Computed values

The reaction Hf(NMe2)4 → HfC8H24N4(H)* (in which the surface's O-H bond parts, with what it took from the surface in brackets; Hf(NMe2)4 = tetrakis(dimethylamido)hafnium) at a full inhibitor layer of (dimethylamino)trimethylsilane (bound by SiMe3(NMe2) + H* → SiC3H9* + C2H7N; 2.5 per nm²) on amorphous HfO2 with 6.7 OH/nm² (1.19 nm² supercell) was studied in r²SCAN+rVV10 (remark: one patch of a glass that a learned potential made), where its net Bader charge of the reacting O atom at the TS equals -1.32 e, its net Bader charge of the reacting H atom at the TS equals 0.57 e and its net Bader charge of the reacting N atom at the TS equals -1.22 e.
The reaction O-H* + Ru(EtCp)2 → O-Ru(EtCp)* + EtCpH (Ru(EtCp)2 = bis(ethylcyclopentadienyl)ruthenium) at a full inhibitor layer of trimethoxy(phenyl)silane (bound by SiPh(OMe)3 + H* → SiC8H11O2* + CH4O; 2.1 per nm²), less one molecule per cell, on amorphous SiO2 with 4.1 OH/nm² (1.45 nm² supercell) was studied in r²SCAN+rVV10 (remark: one patch of a glass that a learned potential made; the reference layer relaxed to a lower form; the slab has a lower form), where its net Bader charge of the reacting O atom at the TS equals -1.57 e, its net Bader charge of the reacting H atom at the TS equals 0.22 e, its net Bader charge of the reacting Ru atom at the TS equals 0.80 e and its net Bader charge of the reacting C atom at the TS equals -0.10 e.
Within r²SCAN+rVV10, the reaction MoF6 → MoF5* + F* on clean a-Al2O3 surface (1.11 nm² supercell) (remark: one patch of a glass that a learned potential made) is found to have a net Bader charge of the reacting O atom at the TS of -1.24 e, a net Bader charge of the reacting Al atom at the TS of 2.59 e, a net Bader charge of the reacting Mo atom at the TS of 3.15 e and a net Bader charge of the reacting F atom at the TS of -0.85 e.
The reaction [C5H7O2]* + Ru(tmm)(CO)3 → [C5H7O2]Ru(tmm)(CO)2* + CO (Ru(tmm)(CO)3 = tricarbonyl(trimethylenemethane)ruthenium) at a full inhibitor layer of acetylacetone (enol) (bound by Hacac + NH2* → C5H7O2* + NH3; 3.4 per nm²), less one molecule per cell, on amorphous Si3N4 with 4.3 NH2 and 4.3 NH per nm² (1.16 nm² cell) was studied in r²SCAN+rVV10 (remark: an unconfirmed saddle; one patch of a glass that a learned potential made; the slab has a lower form), where its net Bader charge of the reacting O atom at the TS equals -1.18 e, its net Bader charge of the reacting Ru atom at the TS equals 0.89 e and its net Bader charge of the reacting C atom at the TS equals 1.15 e.
Within r²SCAN+rVV10, the reaction O-H* + Ti(NMe2)4 → O-Ti(NMe2)3* + HNMe2 (Ti(NMe2)4 = tetrakis(dimethylamido)titanium) at a full inhibitor layer of butanethiol (bound by BuSH + OH* → C4H9S* + H2O; 2.7 per nm²), less one molecule per cell, on amorphous TiO2 with 4.1 OH/nm² (1.46 nm² supercell) (remark: one patch of a glass that a learned potential made) is found to have a net Bader charge of the reacting O atom at the TS of -1.24 e, a net Bader charge of the reacting H atom at the TS of 0.59 e, a net Bader charge of the reacting Ti atom at the TS of 2.06 e and a net Bader charge of the reacting N atom at the TS of -1.24 e.
The reaction O-H* + Ru(EtCp)2 → O-Ru(EtCp)* + EtCpH (Ru(EtCp)2 = bis(ethylcyclopentadienyl)ruthenium) at a full inhibitor layer of (dimethylamino)trimethylsilane (bound by SiMe3(NMe2) + H* → SiC3H9* + C2H7N; 3.9 per nm²), less one molecule per cell, on amorphous Ta2O5 with 4.7 OH/nm² (1.27 nm² supercell) was studied in r²SCAN+rVV10 (remark: one patch of a glass that a learned potential made; the slab has a lower form), where its net Bader charge of the reacting O atom at the TS equals -1.13 e, its net Bader charge of the reacting H atom at the TS equals 0.10 e, its net Bader charge of the reacting Ru atom at the TS equals 0.79 e and its net Bader charge of the reacting C atom at the TS equals -0.01 e.
The reaction O-H* + MoCp2H2 → O-MoH(C5H5)2* + H2 (MoCp2H2 = bis(cyclopentadienyl)dihydridomolybdenum) on hydroxylated monoclinic ZrO2(-111), with 4.5 bridging OH per nm² (1.33 nm² cell) was studied in r²SCAN+rVV10, where its net Bader charge of the reacting O atom at the TS equals -1.26 e and its net Bader charge of the reacting Mo atom at the TS equals 1.48 e.
Within r²SCAN+rVV10, the reaction OMe* + H* → MeOH (ligand's removal by adsorbed hydrogen; following MeOH → OMe* + H*) on bare Mo(110) (1.12 nm² cell) is found to have a net Bader charge of the reacting O atom at the saddle point of -1.17 e and a net Bader charge of the reacting H atom at the saddle point of 0.21 e.
The reaction [C4H7O]* + Ru(tmm)(CO)3 → [C4H7O]Ru(tmm)(CO)2* + CO (Ru(tmm)(CO)3 = tricarbonyl(trimethylenemethane)ruthenium) at a full inhibitor layer of butanal (bound by butanal → C4H7O* + H*; 3.8 per nm²), less one molecule per cell, on pristine C54-TiSi2(001) (1.57 nm² supercell) was studied in r²SCAN+rVV10 (remark: a spectator ligand has slipped on or left its metal; the slab has a lower form), where its net Bader charge of the reacting O atom at the TS equals -1.09 e, its net Bader charge of the reacting Ru atom at the TS equals 0.98 e and its net Bader charge of the reacting C atom at the TS equals -1.14 e.
Within r²SCAN+rVV10, the reaction C6H9* + H2O → hexyne + OH* at a full inhibitor layer of 3-hexyne (bound by hexyne → C6H9* + ½ H2; 3.4 per nm²) on bare W(110) (1.48 nm² cell) is found to have a net Bader charge of the reacting O atom at the TS of -1.20 e and a net Bader charge of the reacting H atom at the TS of 0.46 e.
The reaction O-H* + Sn(tBu)(NMe2)3 → O-Sn(tBu)(NMe2)2* + HNMe2 (first ligand exchange) on β-Ga2O3(010), hydroxylated, terminal OH 5.8 nm⁻², bridging OH 5.8 nm⁻² (1.37 nm² surface cell) was studied in r²SCAN+rVV10 (remark: other bonds change too), where its net Bader charge of the reacting O atom at the saddle point equals -1.28 e, its net Bader charge of the reacting H atom at the saddle point equals 0.58 e, its net Bader charge of the reacting Sn atom at the saddle point equals 1.89 e and its net Bader charge of the reacting N atom at the saddle point equals -1.22 e.
The etch step *Ti + *OH + HCl(g) → *Ti-Cl + H2O(g) (HCl turning OH into H2O, with its Cl going to Ti; once the site has reacted with 1 HCl) on (001)-oriented tetragonal SrTiO3 with a clean TiO2-terminated surface (1.21 nm² surface cell) was studied in r²SCAN+rVV10, where its Bader charge of the reacting O at the TS equals -1.28 e, its Bader charge of the reacting Cl at the TS equals -0.47 e and its Bader charge of the reacting H at the TS equals 0.44 e.